PBE gives tetragonal CoNa₅SO₂ [#123] (-0.5% (001) biaxial strain) a calculated band gap of 0.75 eV.

r2SCAN gives orthorhombic AgMo [#65] (+2% (100) biaxial strain) a volume of 16.3 Å³/atom.

PBE+D3(BJ) predicts that trigonal Ga₂In₂SSe₃ [#156] (+3% (0001) biaxial strain) has a lattice constant a of 3.969 Å, a lattice constant c of 15.97 Å, a density of 4.863 g/cm³, a mean distance to the nearest neighbour of 2.567 Å, a shortest distance from S to its first shell of neighbours of 2.553 Å and a longest distance from S to its first shell of neighbours of 2.553 Å.

PBE gives In2GaAlP4 [R3m] a volume of 23.6 Å³/atom.